First-principles data

- WO₃ in P2₁/c, #14, Sc on the W site (ScW): r2SCAN meta-GGA (remark: this charge state isn't settled) distance from the Sc atom to its nearest neighbour, O (charge +2) 1.92 Å, displacement of the Sc atom from the lattice site (charge +2) 0.75 Å, distance from the Sc atom to its nearest neighbour, O (charge +1) 1.96 Å, displacement of the Sc atom from the lattice site (charge +1) 0.55 Å, distance from the Sc atom to its nearest neighbour, O (charge 0) 1.97 Å, displacement of the Sc atom from the lattice site (charge 0) 0.42 Å